{"formula": "Sr4Ca4Sn3Ge", "sg": "Pm", "xc": "HSE06", "remark": "doubtful: it includes the strain energy of another functional's geometry", "excess enthalpy over a mechanical mixture of Pnma SrCaSn and Pnma SrCaGe [meV/atom]": 5.804}